First-principles data

Ag16Be8SnSi7Te32 (I-4) by HSEsol -> computed E_gap with SO coupling 1.35 eV, density 5.88 g/cm^3, ΔE vs. competing phases -1 meV atom⁻¹
Zn24TaV15O64 (Cm) by HSE06 -> computed E_gap with SO coupling 4.33 eV
Zn32O16TeS15 (I-4) by r²SCANh -> computed E_gap with SO coupling 2.05 eV, density 4.99 g/cm^3, ΔE vs. competing phases 84 meV atom⁻¹
Ag8Ga7AlSe8S8 (P1) by r²SCANh -> computed E_gap with SO coupling 1.93 eV, density 5.11 g/cm^3, ΔE vs. competing phases 9 meV atom⁻¹
PSe (P21/c), temperature: 300, carriers: electrons, doping: 19 by r²SCAN's bands with HSE06's correction to the gap (with spin-orbit coupling) -> computed E_gap with SO coupling 2.88 eV
Be16Te7SeS8 (I-4) by r²SCANh -> computed E_gap with SO coupling 3.03 eV, density 4.00 g/cm^3, ΔE vs. competing phases 72 meV atom⁻¹
La24ZrTi11O60 (Pm) by HSE06 -> computed E_gap with SO coupling 5.13 eV
Cu16Zn7SnSi8S32 (Cm) by r²SCANh -> computed E_gap with SO coupling 2.41 eV, density 4.04 g/cm^3, ΔE vs. competing phases 18 meV atom⁻¹
Ag16Zn8ZrSi7Se32 (I-4) by r²SCANh -> computed E_gap with SO coupling 2.02 eV, density 5.38 g/cm^3, ΔE vs. competing phases 17 meV atom⁻¹
Ba8CdZn15O24 (Fmm2) by r²SCANh -> computed E_gap with SO coupling 2.83 eV, density 6.66 g/cm^3, ΔE vs. competing phases 30 meV atom⁻¹
Sr8Mn4SnGe7O4S24 (Cm) by HSE06 -> computed E_gap with SO coupling 3.36 eV
Sr12YCu12Sc11Se36 (C2/m) by HSE06 -> computed E_gap with SO coupling 1.49 eV